harmonic transition-state theory on optB88-vdW//rev-vdW-DF2 run on Mo(NH₃)I₃(ad) → Mo(NH₂)I₃(ad) + H(ad) on β-Mo₂N(001) (Mo/N-terminated) (remark: the same calculation in rev-vdW-DF2 missed its lab check on barriers; the program warned about an electronic state; close to its periodic image, so may depend on the cell's size; only an estimate, as no saddle converged) finished: 300 °C reverse rate constant per site at unit coverages, log10(k/s⁻¹) = -4.0
r²SCAN+rVV10 run on a free-standing (110) film of 6 cation layers cut from rutile (P42/mnm) GeO2, 2×1 cell, bare, doped with 2 Al for Ge and 1 O vacancy per 36 Å² cell, dopants in the second cation layer (remark: not checked against measurements) finished: solution energy (taking up corundum and giving off rutile GeO2) = 0.658 eV per Al, vacuum-level offset of the doped film minus that of the undoped film (dopant-side face relative to the opposite face) = -2.19 eV